Calculated properties

Q: What does HSE06 on r²SCAN geometries give for bulk AlN (P63mc) in which selenium occupies 6.25% of the nitrogen positions (impurity density 3.0×10²¹ cm⁻³) (neutral dopants in a periodic supercell, undoped r2SCAN lattice parameters, without SOC) (remark: not checked against measurements; the structure may be peculiar to so small a cell)?
A: The VBM energy of the doped crystal relative to the pristine VBM, after alignment at the host cores is 0.074 eV, the unfolded spectral weight of the valence band maximum is 87 %, the selenium character of the valence band edge is 13 % and the spin splitting at the top of the valence band (E_minority − E_majority) is 0.027 eV.

Q: What does PBE0-D3(BJ)/SMD//B3LYP-D4 give for Si-C bond rupture in the SiF3-C2H5 model cluster by HF2⁻(aq), representing a pristine or plasma-processed low-k film (associative pathway, 3 additional explicit waters, etchant concentration 1 mol/L) (remark: this method missed its lab check; the change with temperature is unreliable)?
A: The log₁₀(k_TST/s⁻¹) per bond (80 °C, [etchant] = 1 M) is -6.7.

Q: What does r²SCAN+rVV10 give for one HF molecule in amorphous phase of GeS2 (at rest in the lowest-energy site of one cell, centered 2.86 Å from the nearest atom of the pristine glass, shortest contact H–S 2.09 Å) (remark: a learned potential made the glass)?
A: The net charge of the molecule from Bader analysis is -0.09 e, the intramolecular bond length is 0.959 angstrom, the maximum displacement magnitude among the glass matrix atoms is 0.19 angstrom and the host strain energy is 0.04 eV.

Task: estimate the HSE06 result for In on Hf's site next to Sn on Hf's site in monoclinic HfO2 (P21/c) (charge 0, spin 1/2, about C1 symmetry, nucleus: O with 3 Hf at 2.04 to 2.19 Å, 2.68 Å from the atom with the most spin) (remark: a lower, rearranged state exists).
Answer: a_iso(¹⁷O) -12.0 MHz, anisotropic ¹⁷O hyperfine coupling constant b (A∥ = a + 2b) -10.7 MHz, net spin within the atom's Voronoi cell 0.060 electrons, s contribution to the site's PAW-sphere spin magnetisation 0.002 electrons and net p-electron spin within the atom's projector augmented-wave sphere 0.055 electrons

Q: What does HSE06 give for sodium at a substitutional site (Na(Si)) in Si?
A: The nearest-neighbour Na–Si distance, charge state +2 is 2.74 angstrom and the Na displacement from the ideal lattice site, charge state +2 is 0.42 angstrom.

Task: estimate the r²SCAN on HSE06 geometries result for a complex of a nitrogen-on-oxygen substitution and a titanium-on-magnesium substitution (N(O)–Ti(Mg)) in MgO (charge -1, spin 1, about C2 symmetry, nucleus: O with 5 Mg at 2.02 to 2.14 Å and 1 Ti at 2.20 Å, 2.2 Å from the atom with the most spin, mean of 2 alike).
Answer: ¹⁷O quadrupole coupling constant 0.18 MHz and net spin within the atom's Voronoi cell 0.051 electrons

Task: estimate the HISS result for a nickel-on-germanium substitution (Ni(Ge)) in rutile GeO2 (P42/mnm) (total spin moment of 1 μB in the -1 charge state and 2 μB in the -2 charge state) (remark: such barriers missed their lab check, and real ones can be far lower).
Answer: classical barrier for electron capture at charge state -1 (configuration-coordinate diagram) 0.33 eV, nonradiative electron capture barrier in the Marcus approximation, charge state -1 before capture 0.37 eV and ΔE_b for h⁺ capture (Marcus), initial charge state -2 0.36 eV

Q: What does r²SCAN+rVV10 give for a single Re adatom on Rh(100) (remark: this method missed its lab check on barriers; the adatom is metastable, as it's lower once it enters or rearranges the surface; the program warned about an electronic state)?
A: The lowest hopping diffusion barrier is 1.618 eV and the barrier for replacement of a surface-layer atom by the adatom (exchange process) is 0.624 eV.

Task: estimate the r²SCAN-D4/SMD//B3LYP-D4 result for the aqueous cleavage of the Si-N bond of Si(NHSiH3)(OH)2-NHSiH3 (a cluster model of silicon nitride) by HF2⁻ (3 further explicit waters, etchant at 1 mol/L, a second alternative to the lowest path found, associative path) (remark: this method missed its lab check; ωB97M-V's Si-N barriers are far below those from measured etch rates).
Answer: free energy of activation ΔG_act (25 °C, max. rise from reactants or any prior minimum) 45.4 kJ/mol

Q: What does r²SCAN+rVV10 give for the band of the umbrella of CH3 bonded to two Si (mixed with the rock of CH3 bonded to two Si; one mode per cell) at the reacting site after the step SiMe3(NMe2) → SiMe3* + NMe2* on clean β-Si3N4(0001) slab (A_cell = 1.5 nm²) (remark: not checked against measurements; the product may have lower forms)?
A: The per-cell infrared absorption intensity for light polarized normal to the surface is 21 km/mol.

Q: What does r²SCAN+rVV10 give for a surface O atom (bonded to 3 Al, and to Hf of the adsorbate; 2.4 Å below the adsorbate-free surface's top heavy atom) beside the adsorbed product of the step O-H* + Hf(NEtMe)4 → O-Hf(NEtMe)3* + HNEtMe on chlorinated (0001) surface of α-Al2O3 carrying 5.1 terminal (singly bonded) Cl and 5.1 bridging OH per nm² (θ = 0.73 nm⁻²) (remark: the product may have lower forms)?
A: The smallest bond length d(O–Al) is 1.78 angstrom, the max. O-Al bond distance is 2.26 angstrom and the distance from surface O to the bonded Hf atom of the adsorbate is 2.55 angstrom.

Q: What does rev-vdW-DF2 give for the band of the Si-O stretch of O bonded to Hf and Si (mixed with the Hf-O stretch of O bonded to Hf and Si; one mode per cell) at the reacting site after the step O-HfCl3* + tBuOH → O-HfCl2(OtBu)* + HCl (earlier: HfCl4 binds at O-H and loses Cl as HCl) on α-cristobalite SiO2(101) surface with 4.9 single silanol groups per nm² (A_cell = 1.6 nm²) (remark: such values missed their lab check in r2SCAN+rVV10; the product may have lower forms)?
A: The harmonic wavenumber is 1007 cm⁻¹.

Q: What does LDA on r²SCAN+rVV10 geometries give for a slab model of the tetragonal Hf0.5Zr0.5O2 (001) surface (P42/nmc, free-standing, 6 cation layers) (indexed with a = 3.6 Å, b = 3.6 Å, c = 5.2 Å, alternating Hf/Zr layers, coverage of 4 H2O per 26 Å² surface cell on each side) (remark: the same calculation in r2SCAN+rVV10 missed its lab check; it may have no barrier to the lower form; only metastable)?
A: The E_surf (mean of both faces, relative to the crystal and free H2O at 0 K) is -1.76 J/m^2.

Q: What does r²SCAN+rVV10 give for polar orthorhombic (Pca2_1) ZrO2, Y on 12.5% of cation sites, Si on 6.25% of cation sites, compensating O vacancies on 3.12% of O sites (no applied stress, one SQS realization with cell contents Zr26Y4Si2O62) (remark: not checked against measurements)?
A: The bulk modulus K (VRH) is 190 GPa and the shear modulus (Voigt–Reuss–Hill average) is 80 GPa.

Q: What does r2SCAN give for cleavage through a sheet of Si on Al sites in the (10-10) plane of AlN (P63mc) (wurtzite structure, 1.62 Si per nm² or 1 per 4 primitive cells of the plane, neutral cell, cut between atomic planes 1.79 Å apart, with Al and N outermost on both sides) (remark: not checked against measurements; may depend on the slab's thickness)?
A: The segregation energy per Si atom from the bulk to the relaxed fracture surface (negative for an embrittler) is -2.83 eV, the relative change in relaxed work of separation with respect to the pure crystal is -15.2 % and the relaxed cleavage energy (sum over both faces) is 4.11 J/m^2.

Task: estimate the ωB97M-V//r²SCAN+rVV10 with a CCSD(T) cluster correction result for the reaction Ge-H* + SiH2Cl2 → Ge-SiH2Cl* + HCl (ligand exchange on a hydrogen-ended surface) on H-terminated Ge(100)-(2×1) with one H per dimer atom (lateral cell area of 1.28 nm²) (remark: not checked against measurements).
Answer: surface reaction barrier from the adsorbed reactant, E_act 1.96 eV, transition state energy with respect to the isolated reactants 1.60 eV, E_b,rev referenced to the adsorbed products 1.39 eV and overall reaction barrier, maximum energy rise from any state to a subsequent state, including product desorption 1.96 eV

Task: estimate the HSE06 on r²SCAN+rVV10 geometries result for antipolar orthorhombic Pbca ZrO2 (epitaxially strained to the (011) plane of the polar phase at -2% biaxial strain, in its own lowest-energy orientation) (remark: not checked against measurements).
Answer: HOMO offset relative to the polar Pca2_1 film, with levels aligned at the anions -0.12 eV and conduction-band offset relative to the polar Pca21 film (anion-aligned) -0.20 eV

Task: estimate the PBEsol with spin-orbit coupling result for α-In2Se3-type monolayer Al2SSe2 (Se-Al-S-Al-Se, bottom to top) (initialized polar with the tetrahedrally coordinated metal underneath the octahedrally coordinated one, then relaxed) (remark: not checked against measurements).
Answer: theoretical electronic band gap 1.42 eV

Task: estimate the dielectric-dependent r²SCAN hybrid on r²SCAN geometries result for the As vacancy at the Ga core of the vacancy-type Frank partial dislocation in GaAs (F-43m) ((111) stacking fault bounded by a 1/3⟨111⟩ partial running along ⟨110⟩, minimum-energy core found, linear defect density 1 per 16.0 Å) (remark: the same calculation in r2SCAN missed its lab check in Si; includes the potential of a charged line, which depends on the cell; may include the metastable core's own relaxation).
Answer: segregation energy from the bulk (charge state +1) to the dislocation core (charge state -1), Fermi level at mid-gap, sign chosen so that positive means attraction 2.15 eV

Task: estimate the RPBE on rescaled PBEsol geometries result for atomic H_ads on the (110) face of W (Im-3m) (surface: vicinal (5 4 -1) (no reconstruction), step-edge direction: [1-11], terrace width: 11.6 Å, coverage: 1 H per 8.2 Å of step, adsorption site: step, coordination: 2 step-edge W) (remark: not checked against measurements).
Answer: relative energy ΔE with respect to the most favorable terrace site -0.26 eV

Task: estimate the r²SCAN+rVV10 on rev-vdW-DF2 geometries result for an ordered monolayer of the carboxylic acid C7H5F9O2 (R-COOH → RCOO* + H*, R = 1H,1H,2H,2H-perfluorohexyl, H* on a surface anion) on bare monoclinic WO3(001) (3.69 molecules per nm², 2 per cell) (remark: this kind of calculation missed its lab check; such changes were mostly too negative; protons moved, so the layer isn't quite the equation's product).
Answer: work function change upon coating (vacuum level shift, no band bending) -0.67 eV

Q: What does PBEsol give for the band of the Mo-O stretch of O bonded to two Co and Mo (one mode per cell) at the reacting site after the step MoO2Cl2 → MoOCl2* + O* on bare Co(0001) (0.8 nm² cell) (remark: such values missed their lab check in r2SCAN+rVV10; the product may have lower forms)?
A: The harmonic wavenumber is 673 cm⁻¹.

Task: estimate the r²SCAN+rVV10 result for an O atom (in CHO2; bonded to C, and to Ga of the surface; one of 2 alike) of reacted HCOOH (split into CHO2 (on Ga) and H (on O)) on bare β-Ga2O3(010) (coverage 0.73 per nm²) (remark: the surface is metastable, as it has a lower form; other products may be lower).
Answer: O-C bond distance 1.25 angstrom, O(adsorbate)-Ga(surface) bond distance 1.94 angstrom and vertical position with respect to the top non-H surface atom prior to adsorption 1.6 angstrom

Task: estimate the LAK on r²SCAN geometries result for an O atom (bonded to 3 In; 3.91 Å from the defect) at interstitial H (charge -1; as a hydroxyl; nearest metals Ga at 2.5 Å, In at 2.7 Å, In at 2.9 Å, In at 2.9 Å and In at 2.9 Å) in amorphous InGaZnO_x (In/Ga/Zn molar ratio 10/1/1) (remark: such values missed their lab check; a learned potential made the glass; metals trap two of the electrons, and in HSE06 such forms are almost never as stable as charge +1).
Answer: ¹⁷O C_Q 4.22 MHz

Q: What does ωB97M-V/SMD//B3LYP-D4 with 12 explicit outer waters and a learned potential's vibrations give for the aqueous conversion of [Hg(C2O4)2(H2O)3]²⁻ (octahedral, singlet, ligand bound by 3 carboxyl O) to [Hg(C2O4)2(H2O)]²⁻ (trigonal bipyramidal, singlet, ligand bound by 4 carboxyl O) (balanced by liquid water; ligand, in any protonation state: oxalate) (remark: not checked against measurements; unsure by about 10 kJ/mol)?
A: The ΔG⦵ at 25 °C is 16.0 kJ/mol.

Q: What does r²SCAN ΔSCF on r²SCAN+rVV10 geometries give for a surface O atom (bonded to 2 Sn, and to Si of the adsorbate; level with the adsorbate-free surface's top heavy atom) beside reacted SiMe3Cl (split into C3H9Si (on O) and Cl (on Sn)) on bare rutile SnO2(110) (coverage 0.78 per nm²) (remark: its lab check passed, but had no case like this; other products may be lower)?
A: The O 1s BE (vs. E_vac of the adsorbate-free surface, one-point calibration to experiment) is 537.46 eV, the O 1s binding energy shift relative to the substrate peak is 0.52 eV, the O 1s initial-state shift vs. the substrate line is 0.12 eV and the final-state relaxation term in BE(O 1s) − BE(substrate O 1s) is 0.40 eV.

Q: What does HISS give for an OH-decorated N vacancy near the interface of Si3N4 on an Si(001) substrate (0.1 Å from interface 1 on the Si side) (remark: one site in one model; the passivant doesn't stay bonded at the defect; not checked against measurements)?
A: The E_bind (>0 = bound) relative to free OH•, charge +1 before and after is 6.06 eV, the E_bind (>0 = bound) relative to free OH•, charge 0 before and after is 7.01 eV, the E_bind (>0 = bound) relative to free OH•, charge -1 before and after is 5.34 eV, the binding energy (bound if positive) w.r.t. the free OH radical, p-type limit with E_F at the VBM of Si is 6.50 eV, the OH binding energy vs. the free radical, positive when bound, E_F at Si mid-gap is 7.01 eV and the ΔE_b (positive if bound) vs. free •OH, E_F = E_c of Si is 6.78 eV.

Task: estimate the HSE06-D3(BJ)//r²SCAN+rVV10 result for a neutral Bi atom on As's site in bare GaAs(110) surface (lateral cell area of 1.35 nm²) (remark: r2SCAN+rVV10 missed its lab check).
Answer: segregation energy from the sixth atomic layer to the top atomic layer, negative if favourable -0.75 eV, total-energy difference E_2nd layer − E_6th layer -0.10 eV, 6th-to-3rd-layer segregation energy, negative when segregation is favoured -0.11 eV and fourth-layer segregation energy, referenced to the sixth layer, negative if favourable -0.03 eV

Task: estimate the ωB97M-V//ωB97X-D3(BJ) result for the gas-phase dissociative ionization e⁻ + VH(vinyl)3 → V(vinyl)3⁺ (rearranged) + H + 2 e⁻ (remark: not checked against measurements).
Answer: E_th (thermochemical, 0 K) 8.48 eV

Q: What does ωB97M-V/SMD//B3LYP-D4 give for the cleavage of the Si–N bond of the silicon nitride cluster model SiF3-N(SiH3)2 by HF in aqueous solution (associative pathway, 2 additional explicit waters, etchant concentration 1 mol/L) (remark: this method missed its lab check; no saddle was found, so a constrained structure stands in for it)?
A: The electronic energy of the fourth saddle point (Si–N dissociation step) relative to the separated-reactant asymptote is -65.7 kJ/mol.

Task: estimate the binary-encounter-Bethe (BEB) theory on Hartree-Fock orbitals with an ωB97M-V threshold result for gaseous SiCl3(hmds) (name: (bis(trimethylsilyl)amino)trichlorosilane) (remark: this method missed its lab check).
Answer: maximum total ionisation cross section by electron impact 35.6 Å²

Task: estimate the PBEsol result for the band of the antisymmetric deformation of CH3 bonded to Si (6 modes per cell) at the reacting site after the step SiMe3(NMe2) → SiMe3* + NMe2* on bare (10-10) surface of GaN (A_cell = 1.0 nm²) (remark: not checked against measurements; the product may have lower forms; rough, from few k-points).
Answer: in-plane infrared intensity I_x + I_y per cell 7.0 km/mol